Calculated properties

HfTa2Rh3Zn6 (Cmm2, #35) by r²SCAN => mean nearest-neighbour (NN) distance of hafnium for a coordination number of 14 2.936 Å